Compound; Symmetry; System; Theory; Calculated band gap [eV]
ScTaO4; I-4m2; (100) surface, 3.9 Å film; r2SCAN; 4.68
CsCl-type GaIr; -; -; PBEsol; 0.00